Computed values

[r²SCAN+rVV10] monoclinic Rb3Tl2AgBr6 [C2/m, #12]: average QTAIM atomic volume of Rb = 29.0 Å3, average QTAIM atomic volume of Tl = 33.0 Å3, average QTAIM atomic volume of Ag = 22.2 Å3, average QTAIM atomic volume of Br = 41.0 Å3
[r²SCAN+U+rVV10] tetragonal K3CoCl5 [I4/mcm, #140]: average QTAIM atomic volume of K = 20.8 Å3, average QTAIM atomic volume of Co = 12.6 Å3, average QTAIM atomic volume of Cl = 32.9 Å3
[DFT-r2SCAN] Hf5FeRu4 [P4/mmm]: average QTAIM atomic volume of Hf = 13.0 Å3, average QTAIM atomic volume of Fe = 17.2 Å3, average QTAIM atomic volume of Ru = 20.8 Å3
[r²SCAN+rVV10] orthorhombic Zr3Bi2Sb [Cmcm, #63]: average QTAIM atomic volume of Zr = 17.9 Å3, average QTAIM atomic volume of Bi = 30.8 Å3, average QTAIM atomic volume of Sb = 31.6 Å3
[r²SCAN+rVV10] triclinic TlAg2PtBr8 [P-1, #2]: average QTAIM atomic volume of Tl = 27.3 Å3, average QTAIM atomic volume of Ag = 21.2 Å3, average QTAIM atomic volume of Pt = 16.3 Å3, average QTAIM atomic volume of Br = 31.7 Å3
[DFT-r2SCAN] monoclinic La4CrOS6 [Cm, #8]: average QTAIM atomic volume of La = 20.2 Å3, average QTAIM atomic volume of Cr = 11.8 Å3, average QTAIM atomic volume of O = 13.3 Å3, average QTAIM atomic volume of S = 26.9 Å3
[DFT-r2SCAN] tetragonal TiRhPdGa [I-4m2, #119]: average QTAIM atomic volume of Ti = 9.4 Å3, average QTAIM atomic volume of Rh = 18.0 Å3, average QTAIM atomic volume of Pd = 17.1 Å3, average QTAIM atomic volume of Ga = 12.9 Å3
[DFT-r2SCAN] orthorhombic Ce3B2N4 [Immm, #71]: average QTAIM atomic volume of Ce = 17.7 Å3, average QTAIM atomic volume of B = 5.3 Å3, average QTAIM atomic volume of N = 13.2 Å3
[DFT-r2SCAN] monoclinic Nb7As4 [C2/m, #12]: average QTAIM atomic volume of Nb = 15.7 Å3, average QTAIM atomic volume of As = 19.5 Å3
[DFT-r2SCAN] tetragonal Ti3Mn [P4/mmm, #123]: average QTAIM atomic volume of Ti = 14.3 Å3, average QTAIM atomic volume of Mn = 18.3 Å3
[DFT-r2SCAN] Sr3Zn4 [Immm]: average QTAIM atomic volume of Sr = 23.5 Å3, average QTAIM atomic volume of Zn = 32.7 Å3
[r²SCAN+rVV10] orthorhombic Au2O(TeO3)2 [Pba2, #32]: average QTAIM atomic volume of Au = 16.8 Å3, average QTAIM atomic volume of Te = 17.8 Å3, average QTAIM atomic volume of O = 13.3 Å3
[DFT-r2SCAN] orthorhombic Ta6MnRu5 [Immm, #71]: average QTAIM atomic volume of Ta = 13.8 Å3, average QTAIM atomic volume of Mn = 13.1 Å3, average QTAIM atomic volume of Ru = 18.1 Å3
[r²SCAN+rVV10] tetragonal gold(I) iodide [P4_2/ncm, #138]: average QTAIM atomic volume of Au = 24.1 Å3, average QTAIM atomic volume of I = 39.7 Å3
[DFT-r2SCAN] cubic Ca3Pb [Pm-3m, #221]: average QTAIM atomic volume of Ca = 18.3 Å3, average QTAIM atomic volume of Pb = 61.6 Å3
[r²SCAN+rVV10] tetragonal Sr2CaPd4Bi3 [P-4m2, #115]: average QTAIM atomic volume of Sr = 20.8 Å3, average QTAIM atomic volume of Ca = 14.4 Å3, average QTAIM atomic volume of Pd = 26.0 Å3, average QTAIM atomic volume of Bi = 30.7 Å3
[DFT-r2SCAN] monoclinic Ac2WN4 [C2/m, #12]: average QTAIM atomic volume of Ac = 22.2 Å3, average QTAIM atomic volume of W = 12.5 Å3, average QTAIM atomic volume of N = 16.2 Å3
[r²SCAN+U] orthorhombic EuNpO3 [Pnma, #62]: average QTAIM atomic volume of Eu = 18.1 Å3, average QTAIM atomic volume of Np = 16.6 Å3, average QTAIM atomic volume of O = 14.5 Å3
[r²SCAN+U+rVV10] Rb2KVCl6 [C2/m]: average QTAIM atomic volume of Rb = 29.6 Å3, average QTAIM atomic volume of K = 19.5 Å3, average QTAIM atomic volume of V = 9.3 Å3, average QTAIM atomic volume of Cl = 33.2 Å3
[DFT-r2SCAN] YAgAu2Al2 [P-3m1]: average QTAIM atomic volume of Y = 15.8 Å3, average QTAIM atomic volume of Ag = 18.6 Å3, average QTAIM atomic volume of Au = 30.8 Å3, average QTAIM atomic volume of Al = 9.1 Å3
[r²SCAN+rVV10] monoclinic BaCe4S8 [C2/m, #12]: average QTAIM atomic volume of Ba = 29.8 Å3, average QTAIM atomic volume of Ce = 19.8 Å3, average QTAIM atomic volume of S = 35.2 Å3
[DFT-r2SCAN] Co2TiGa [Fm-3m]: average QTAIM atomic volume of Co = 13.5 Å3, average QTAIM atomic volume of Ti = 9.2 Å3, average QTAIM atomic volume of Ga = 13.0 Å3
[r²SCAN+U+rVV10] triclinic AgCo2F12 [P-1, #2]: average QTAIM atomic volume of Ag = 11.1 Å3, average QTAIM atomic volume of Co = 6.8 Å3, average QTAIM atomic volume of F = 13.1 Å3
[r²SCAN+rVV10] orthorhombic K2TlCuCl4 [Cmcm, #63]: average QTAIM atomic volume of K = 20.1 Å3, average QTAIM atomic volume of Tl = 33.1 Å3, average QTAIM atomic volume of Cu = 15.2 Å3, average QTAIM atomic volume of Cl = 33.2 Å3
[DFT-r2SCAN] hexagonal Ba3Rh2WO9 [P6_3/mmc, #194]: average QTAIM atomic volume of Ba = 21.6 Å3, average QTAIM atomic volume of Rh = 11.5 Å3, average QTAIM atomic volume of W = 8.6 Å3, average QTAIM atomic volume of O = 11.9 Å3
[DFT-r2SCAN] triclinic Ba2BiIrO6 [P-1, #2]: average QTAIM atomic volume of Ba = 22.9 Å3, average QTAIM atomic volume of Bi = 15.9 Å3, average QTAIM atomic volume of Ir = 11.3 Å3, average QTAIM atomic volume of O = 13.3 Å3
[DFT-r2SCAN] orthorhombic La3Zn2Ga [Cmmm, #65]: average QTAIM atomic volume of La = 25.5 Å3, average QTAIM atomic volume of Zn = 26.9 Å3, average QTAIM atomic volume of Ga = 29.7 Å3
[DFT-r2SCAN] tetragonal Sr2InSn [P4/mmm, #123]: average QTAIM atomic volume of Sr = 21.5 Å3, average QTAIM atomic volume of In = 42.8 Å3, average QTAIM atomic volume of Sn = 47.1 Å3
[DFT-r2SCAN] orthorhombic ordered Ba0.5Sr0.5PbO3 [Pmc2_1, #26]: average QTAIM atomic volume of Ba = 22.8 Å3, average QTAIM atomic volume of Sr = 16.9 Å3, average QTAIM atomic volume of Pb = 13.6 Å3, average QTAIM atomic volume of O = 14.4 Å3
[DFT-r2SCAN] tetragonal NH4RbBr2 [I4_1/amd, #141]: average QTAIM atomic volume of Rb = 30.4 Å3, average QTAIM atomic volume of N = 15.6 Å3, average QTAIM atomic volume of H = 3.6 Å3, average QTAIM atomic volume of Br = 48.8 Å3
[r²SCAN+rVV10] BaCu2Sb2Se6 [P-1]: average QTAIM atomic volume of Ba = 28.9 Å3, average QTAIM atomic volume of Cu = 17.5 Å3, average QTAIM atomic volume of Sb = 22.2 Å3, average QTAIM atomic volume of Se = 34.2 Å3
[DFT-r2SCAN] CaBiO3 [R3]: average QTAIM atomic volume of Ca = 12.2 Å3, average QTAIM atomic volume of Bi = 15.8 Å3, average QTAIM atomic volume of O = 15.6 Å3